Computed values

compound & method & result \\
\hline
film of I4$_{1}$/amd LuPO$_{4}$ (100) on P4$_{2}$/mnm MgF$_{2}$ (110) & r²SCAN+rVV10 & work of separation 0.656 J/m²; shortest distance across 2.18 Å; interface dipole -0.975 eV \\
film of P6$_{3}$/mmc La (0001) on Pnma TiSi (001) & r²SCAN+rVV10 & work of separation 2.85 J/m²; shortest distance across 3.01 Å; contact potential -0.581 eV \\